Computed values

Formula  Symmetry  Method  Screening wave vector [Å⁻¹]
Ba2ZnAsN  P21/m  a fit to the RPA's screening (on r²SCAN's bands)  1.21
KSnCl$_{3}$ (potassium tin trichloride)  Cmc2$_{1}$  a fit to the RPA's screening (on r²SCAN's bands)  1.21